Q: What does r2SCAN meta-GGA give for Mg5SeS4 (space group I4/mmm)?
A: The volume is 18 Å³/atom.

Q: What does r2SCAN meta-GGA give for LiMgCr6GaC3 (space group P3m1)?
A: The density is 4.95 g/cm³, the energy above competing phases is 111 meV/atom, the cohesive energy is 4.12 eV/atom and the states at Fermi level is 0.43 per eV per atom.

Task: estimate the r2SCAN meta-GGA result for Mn6PtSi (space group P-6m2).
Answer: formation energy -0.3 eV/atom

Task: estimate the r2SCAN+U result for Mg3Pd5Ti3O19 (space group P-1, No. 2).
Answer: calculated band gap 0.4 eV

Q: What does r2SCAN meta-GGA give for GaMo3N5 (space group P21/m)?
A: The calculated band gap is 0.0 eV.

Task: estimate the r2SCAN+U result for CaYNiF7 (space group P2_1, No. 4).
Answer: density 4.17 g/cm³ and energy above competing phases 40 meV/atom

Q: What does r2SCAN+rVV10 give for RhSbTe (space group Pmn2_1, No. 31) (spin-unpolarized)?
A: The volume is 23 Å³/atom.

Q: What does r2SCAN+rVV10 give for the (001) surface of C26H26O2N10S14 (space group P-1)?
A: The ionization energy is 6.2 eV.